ZnCd2MgO4 (Cm), at p = 15 GPa | DFT-PBEsol | volume 10 Å³ per atom